Formula  System  Functional  Remark  Fermi-referenced O 1s XPS binding energy calibrated to a single measured peak [eV]
clean Ru(0001) surface  O atom (in C4H11OSi; bonded to C and Si) of reacted SiMe3(OEt) (split into C4H11OSi (on Ru) and CH3 (on Ru)), at a coverage of 0.99/nm²  r2SCAN ΔSCF on r2SCAN+rVV10 geometries  its lab check passed, but had no case like this; other products may be lower  531.30